Simulation summary

1. amorphous In-Ga-Zn oxide (In:Ga:Zn = 3:1:1), In atom (neighbours O at 2.13, 2.14, 2.15, 2.18, 2.31 and 2.31 Å; nearest metal In at 3.19 Å; 4.79 Å from the defect) at an O vacancy (charge +1; the missing O was bonded to 4 In; nearest metals In at 1.9 Å, In at 2.1 Å, In at 2.3 Å, In at 2.8 Å and Zn at 3.8 Å): HSE06 on r2SCAN geometries (remark: not checked against measurements; a learned potential made the glass; the structure isn't a minimum in HSE06; this method's Ga and In couplings were 30 to 70% too small in two measured radicals; the isotropic part lacks core polarization; this form is never the stable one in HSE06) a_iso(¹¹⁵In) 55.0 MHz, weakest principal hyperfine coupling to the indium-115 nucleus 52.1 MHz, intermediate-magnitude principal value of the ¹¹⁵In hyperfine tensor 52.5 MHz, ¹¹⁵In HFCC (largest-magnitude principal component) 60.3 MHz
2. gaseous [SnCl2]2: PBE0-D3(BJ) shortest Sn–Cl bond distance between the central atom and a ligand 2.373 Å, maximum Sn-Cl distance between the central atom and its ligands 2.635 Å, IAO charge on the central Sn 0.74 e, q_Bader(Sn), central atom 1.24 e, d(M···M), M = central atom 3.669 Å
3. reactant complex of the gas-phase reaction Si(CH3)3(N(CH3)2) + cyclo[OSiH2OSiH2] → Si(CH3)3(OSiH2OSiH2N(CH3)2), singlet; second reactant: a molecular model of a siloxane ring of two Si; surface modeled: silica: ωB97X-D3(BJ) Si-N bond distance (bond that forms during the reaction) 2.12 Å, Si-N MBO (bond formed on reaction) 0.48
4. anatase (TiO2), Ba_Ti center: r2SCAN distance between Ba and its nearest neighbor O in the 0 charge state 2.38 Å, magnitude of the Ba displacement from its lattice site for defect charge 0 1.04 Å, distance between Ba and its nearest neighbor O in the -2 charge state 2.32 Å, magnitude of the Ba displacement from its lattice site for defect charge -2 0.70 Å
5. rutile SnO2 (P42/mnm), Mg_Sn center: r2SCAN (remark: the spin is unsure) unpaired electron number in the q = +1 state 1, unpaired electron number in the q = 0 state 0.0, unpaired electron number in the q = -1 state 1, unpaired electron number in the q = -2 state 0.0
6. am-InGaZnO4, O atom (bonded to 2 Ga and 1 Zn; 2.99 Å from the defect) at interstitial H (charge -1; as a hydroxyl; nearest metals Ga at 2.2 Å, Zn at 2.3 Å, Ga at 2.7 Å, Ga at 2.7 Å and In at 3.0 Å): r2SCAN (remark: not checked against measurements; a learned potential made the glass; metals trap two of the electrons, and in HSE06 such forms are almost never as stable as charge +1; without the cell's charged background, about 0.2 eV higher per unit of positive charge; with the core hole its sign may differ) initial-state O 1s core-level binding energy shift relative to the O average in the defect-free film 0.20 eV, O 1s binding energy shift in the initial-state approximation, relative to the same atom without the defect 0.10 eV
7. elementary step *Ni(tmeda)Cl2 + *Al(C2H5)3 → *Ni(tmeda)Cl + *Al(C2H5)3Cl on NiAl(110) (Al/Ni-terminated), tmeda: tetramethylethylenediamine: optB88-vdW//rev-vdW-DF2 (remark: this method puts whole depositions too far uphill) reaction energy with each species adsorbed separately -0.85 eV
8. Ru at the Σ3 (111)[1-10] symmetric tilt grain boundary in bcc Mo, substituting for Mo, 2.91 solute atoms per nm²: LAK + Landauer transport (remark: the same calculation in r2SCAN missed its lab check on pure metals' clean boundaries; may not be converged) segregation-induced change in GB specific resistance 0.175 fΩ m², RA product 0.982 fΩ m², ⟨R⟩, average electron reflection probability 53.3 %, Landauer conductance per unit area 0.5432 ×10¹⁵ S/m²